Computed values

Formula	Symmetry	System	Functional	Result
KSO4	#2	neutral potassium vacancy defect, pure-element reservoirs, 24-atom supercell	SevenNet-l3i5 (machine-learned potential)	E_form 4.9 eV
Sr2PdGa10	I4/mmm	(101) surface, 8.6 Å film	SG4	workfunction 3.9 eV